First-principles data

formula & space group & case & functional & remark & result \\
\hline
Cu$_{3}$Bi$_{3}$Te$_{5}$Se & Cm & - & r2SCAN meta-GGA & doubtful: two programs disagree under PBEsol & computed electronic band gap 0.34 eV \\
D019 Ti3Sn & P63/mmc & +1.5% uniaxial strain along [0001], other dimensions held & v2-sregTM & doubtful: the average over energy may be far from the value at the Fermi level itself, and can even change the other way & D(E) averaged from about 0.2 eV below to about 0.2 eV above E$_{F}$ 1.113 states/eV per atom \\